Computed values

Formula & Space group & Theory & Result \\
\hline
InYCaCl$_{6}$ & P-31c & r²SCAN+rVV10 & m* of holes parallel to the (001) plane 1.2 m₀; m*$_{h}$,∥c 0.93 m₀ \\
BaZnO2 & R-3m & DFT-r2SCAN & bulk modulus B 54 GPa \\
Au$_{2}$TeSe & Cm & r²SCAN+rVV10 & plasma frequency 2.30 eV; root-mean-square Fermi velocity 5.66 ×10⁵ m/s; figure of merit ρ$_{0λ}$ 55.8 ×10⁻¹⁶ Ω m²; minimum plasma energy ħω_p 1.29 eV; plasma frequency along the direction where it is highest 2.72 eV; ρ × λ (best axis) 41.7 ×10⁻¹⁶ Ω m² \\
La8CuSn2 & C2/m & DFT-r2SCAN & V$_{zz}$ at the Cu nucleus -0.59 ×10²¹ V/m²; copper electric field gradient (EFG) asymmetry parameter 0.01; magnitude of e²qQ/h at the Cu site 3.13 MHz; highest ν$_{NQR}$(Cu) 1.57 MHz; V$_{zz}$ at the Sn nucleus 5.60 ×10²¹ V/m²; tin electric field gradient (EFG) asymmetry parameter 0.79 \\
CuLa$_{3}$GeS$_{7}$ & P6$_{3}$ & DFT-r2SCAN & electron effective mass in the ab plane 1.3 m₀; effective electron mass in the c direction 0.74 m₀ \\
Sc$_{4}$SbP$_{2}$ & Cmcm & DFT-r2SCAN & V$_{zz}$ at the Sb nucleus -10.2 ×10²¹ V/m²; antimony electric field gradient (EFG) asymmetry parameter 0.61; magnitude of e²qQ/h at the Sb site 134 MHz; highest ν$_{NQR}$(Sb) 37.9 MHz; V$_{zz}$ at the P nucleus -1.02 ×10²¹ V/m²; phosphorus electric field gradient (EFG) asymmetry parameter 0.15 \\
MgMn4P2 & Cmmm & DFT-r2SCAN & Fermi-level density of states 0.28 per eV per atom \\
La6ZnSe5 & C2/m & r²SCAN+rVV10 & lanthanum 5d occupation number per atom 2.2; occupied La 5d band center relative to the Fermi level -2.66 eV; lanthanum 4f occupation number per atom 0.2; occupied La 4f band center relative to the Fermi level -2.30 eV; zinc 3d occupation number per atom 9.9; occupied Zn 3d band center relative to the Fermi level -7.07 eV \\
C$_{13}$H$_{22}$N$_{2}$O & P-1 & r²SCAN+rVV10 & m$_{e}$* (DOS) 8.2 m₀; effective density of states in the conduction band at room temperature 5.9e+20 cm⁻³; energy offset of the second conduction band from the first 0.24 eV; density-of-states mass m$_{d}$* for holes 16 m₀; VB effective density of states at room temperature 1.6e+21 cm⁻³; energy separation ΔE to the next valence band 0.03 eV \\
C$_{22}$H$_{16}$CoN$_{14}$S$_{2}$ & P-1 & r²SCAN+rVV10 & hydrogen 1s occupation number per atom 0.6; H 1s-band center vs. VBM (occupied states) -7.68 eV; sulfur 3p occupation number per atom 4.4; S 3p-band center vs. VBM (occupied states) -2.44 eV \\
Ca2MgMn2O8·2H2O & P-1 & r²SCAN+U & m$_{e}$* at 11° from [1−10] 2.3 m₀; m$_{e}$* at 14° from [110] 4.7 m₀; electron mass 3° off the ab-plane normal 8.7 m₀ \\
Zn$_{2}$Zr$_{2}$Hf & P4/mbm & DFT-r2SCAN & Hf atomic magnetic moment μ(Hf) 0.24 μ_B; Zr atomic magnetic moment μ(Zr) 0.09 μ_B \\
PaLaPbO$_{2}$ & I4mm & DFT-r2SCAN & Fermi-level DOS projected onto Pb 6s orbitals (per eV per Pb atom) 0.027; Fermi-level DOS projected onto Pb 6p orbitals (per eV per Pb atom) 0.43; Fermi-level DOS projected onto La 5d orbitals (per eV per La atom) 0.23; Fermi-level DOS projected onto La 4f orbitals (per eV per La atom) 0.086; Fermi-level DOS projected onto Pa 6d orbitals (per eV per Pa atom) 0.29; Fermi-level DOS projected onto Pa 5f orbitals (per eV per Pa atom) 2.41 \\
SrSe$_{2}$ & Pnma & r²SCAN+rVV10 & bulk modulus B 52 GPa \\
InLa$_{2}$Te & Cmcm & r²SCAN+rVV10 & second-order elastic constant C$_{11}$ 86.3 GPa; second-order elastic constant C$_{12}$ 27.4 GPa; second-order elastic constant C$_{13}$ 52.1 GPa; second-order elastic constant C$_{22}$ 122 GPa; second-order elastic constant C$_{23}$ 22.4 GPa; second-order elastic constant C$_{33}$ 89.2 GPa \\
Sc$_{3}$SbO$_{7}$ & Cmcm & DFT-r2SCAN & average QTAIM charge of Sc 2.14 e; average QTAIM charge of Sb 3.12 e; average QTAIM charge of O -1.36 e \\